Calculated properties

According to r2SCAN+rVV10, a gain peak (mostly the antisymmetric N-H stretch of weakly hydrogen-bonded NH2 bonded to Si) in the infrared difference spectrum (after less before, reacting groups only, field normal to the surface, 20 cm-1 line width) of the step N-HfCl3* + N2H4 → N-HfCl2(NHNH2)* + HCl (earlier: HfCl4 binds at N-H and loses Cl as HCl) on β-Si₃N₄(0001) surface terminated with 6.0 NH₂ and 6.0 NH per nm² (cell area 1.5 nm²) (remark: not checked against measurements; the product may have lower forms) has an increase in infrared intensity per cell (equivalent single line of the same height) of 5.4 km/mol.
At the r2SCAN+rVV10 level, Ti_2/NH-TiN(111) (full NH layer on the next N sites) (lowest-energy configuration found, surface reaction allowed) (remark: this method missed its lab check; it reacts with the surface, and a lower structure may well be missing; an idealized termination) shows an energy gain per atom on clustering of isolated adatoms (positive if clustering is favourable) of -0.06 eV and a formation energy per atom with respect to bulk metal of -0.90 eV.
At the HSE06 ΔSCF on r2SCAN geometries level, the (Mg(Si)–Be(Si)) defect complex in 4H-silicon carbide (space group P6₃mc, hexagonal) (4H polytype, charge -2, on the Si site with 4 C at 1.88 to 1.89 Å, atom: Be with 4 C at 1.77 to 2.11 Å, part of the defect) (remark: such values missed their lab check, which had only other elements; the ground state's spin is unsure) shows a Be 1s core-level binding energy shift relative to substitutional Be on the Si site in charge state -2 of 0.31 eV.
At the LAK on r2SCAN geometries level, an O atom (bonded to 2 In and 2 Zn; 3.74 Å from the defect) at interstitial H (charge +1; as a hydroxyl; nearest metals Zn at 2.5 Å, In at 2.6 Å, Zn at 2.6 Å, Zn at 2.6 Å and In at 3.0 Å) in amorphous In-Zn oxide (In:Zn = 1:2) (remark: such values missed their lab check; a learned potential made the glass; includes a lasting rearrangement of the glass) shows a C_Q (e²qQ/h) of ¹⁷O of -2.80 MHz.
At the LAK on r2SCAN geometries level, an In atom (with a share of the trapped electrons; neighbours O at 2.03, 2.18 and 2.26 Å; nearest metal In at 2.77 Å; 2.91 Å from the defect) at interstitial H (charge -1; as a hydroxyl; nearest metals In at 2.7 Å, In at 2.8 Å, In at 2.9 Å, In at 3.2 Å and In at 3.7 Å) in a-In₂O₃ (remark: such values missed their lab check, which had only other elements; a learned potential made the glass; metals trap two of the electrons, and in HSE06 such forms are almost never as stable as charge +1) shows a nuclear quadrupole interaction constant C_Q(¹¹⁵In) of -409 MHz and an asymmetry parameter η of the electric field gradient tensor of 0.65.
At the rev-vdW-DF2 level, the band of the rock of CH3 bonded to N (mixed with the umbrella of CH3 bonded to Si; the highest in wavenumber of 4 such; one mode per cell) at the reacting site before the step O-H* + O-SiMe2(NMe2)* → (O)2SiMe2* + HNMe2 (earlier: SiMe2(NMe2)2 binds at O-H and loses NMe2 as HNMe2) on a-InGaZnO₄ with 6.9 surface OH sites per nm² (cell area 1.2 nm²) (remark: such values missed their lab check in r2SCAN+rVV10; one small patch, and a learned potential made the glass) shows a harmonic frequency of 1230 cm⁻¹.
According to HISS, interstitial H in amorphous In-Sn oxide (In:Sn = 9:1) (mean over sites) (remark: a learned potential made the glass; not checked against measurements) has a smallest single-jump barrier for the proton to move to another O, charge +1 of 0.66 eV.
According to RPBE, Cu diffusion along the coincidence interface of Ru(0001) with N-terminated WC-type TaN(0001) (matched at 16:13 surface cells, rotated by 13.9°, TaN strained by 2.2% and 2.2%) (remark: the same calculation in r2SCAN missed its lab check; an idealized interface; not relaxed in its magnetic state) has a segregation energy, E_seg, with respect to the most stable bulk site in Ru (negative for attraction) of -0.84 eV.
According to DFT-PBEsol, tetragonal P42/nmc ZrO₂ with Ho substituting 6.25% of the cation sites and charge-compensating vacancies on 1.56% of the O sites (unstressed, disorder represented by a single Zr₃₀Ho₂O₆₃ quasirandom cell) (remark: not checked against measurements) has a shortest lattice parameter of the pseudocubic cell of 5.084 Å, an intermediate pseudocubic lattice constant of 5.091 Å and a longest pseudocubic lattice constant of 5.159 Å.
According to DFT-r2SCAN, an As vacancy near the heterointerface of In₀.₅Ga₀.₅P grown pseudomorphically on GaAs(001) (7.7 Å into the GaAs from interface 1, site bonded to 4 Ga) (remark: one site in one model; the defect moves or rebonds away from this site; not converged with the cell's size; the same calculation in HSE06 missed its lab check) has an energy of the -1/-3 transition level relative to the valence-band edge of GaAs of 0.63 eV.
At the binary-encounter-Bethe (BEB) theory on G0W0 levels//ωB97X-D3(BJ) level, gaseous Y(SH)2 (name: bis(sulfanyl)yttrium) (remark: not checked against measurements) shows a σ_max (total electron-impact ionization) of 14.7 Å² and an electron ionization (EI) cross-section peak energy of 56 eV.
According to r2SCAN-D4//ωB97X-D3(BJ), the entrance-channel complex of the gas-phase RhHCl₂ + AlH₃ → RhH₂Cl + AlH₂Cl exchange reaction (2S+1 = 3) (remark: not checked against measurements) has an enthalpy at 298 K with respect to the infinitely separated reactants of -115.1 kJ/mol.